Calculated properties

According to r2SCAN+SOC, Sc3P2Bi (space group P63/mmc) has a density of electronic states g(E) within roughly 0.4 eV on either side of the Fermi level of 0.369 states/eV per atom. According to r²SCAN, the (11-20) face of Nb2BAs (space group P63/mmc) (t_film = 5.0 Å) has an electron work function of 4.18 eV. At the HSE06 level, Nb substituting for V (site 3 of 3) in Ba2V3O9 (space group P21) (1 in 6) shows a unit cell dimension a of 8.523 Å, a lattice constant b of 5.974 Å, a c-axis length of 9.385 Å, a mean shortest interatomic distance from the doping site of 1.901 Å and a relative change in volume per atom of 2.698 %. At the PBEsol level, a neutral O-site vacancy (6-fold site) in Ba3Er2O5Cl2 (space group I4/mmm) (simulation box of 24 atoms) (remark: doubtful) shows a net spin magnetic moment per cell of 11.38 μB and a largest on-site spin moment of 2.785 μB. According to PBEsol, CsK2AsO4 (space group I-42m) has a bulk elastic modulus of 34 GPa. According to r²SCAN, Au2Ag7 (space group P-31m) has a density of electronic states g(E) within roughly 0.4 eV on either side of the Fermi level of 0.242 states/eV per atom. At the PBEsol+SOC level, CoAg3Cu2 (space group C2/m) shows a density of electronic states g(E) within roughly 0.2 eV on either side of the Fermi level of 0.746 states/eV per atom, a largest on-site spin moment of 1.507 μB and a largest orbital moment magnitude on any atom of 0.159 μB. At the HSE06+D3 level, a two-dimensional (2D) nanosheet of TeO3 (tellurium trioxide) (space group C2/m) (1 monolayer) shows an E_vac − E_CBM of 5.98 eV. At the EAM (force field) level, Co2PtNi3 (space group Amm2) shows a Voigt–Reuss–Hill shear modulus of 65.29 GPa, a Young's modulus E in the Hill approximation of 175.7 GPa, a VRH Poisson's ratio of 0.346, a polycrystalline P-wave velocity of 4.827 km s⁻¹, a polycrystalline transverse sound velocity of 2.343 km s⁻¹ and a Debye temperature (elastic) of 348.5 K. At the PBEsol+SOC level, the (100) surface of Zr2ZnAl (space group I4/mmm) (10.7 Å film) shows a computed band gap of 0.00 eV. According to PBEsol, K2LiAgTiS4 (space group P1) has an enthalpy of formation of -1.08 eV/atom. At the HSE06 level, Si on the Sn site in Ruddlesden-Popper barium orthostannate (space group I4/mmm) (substitution level 1/5) shows a substitution energy of -2.15 eV.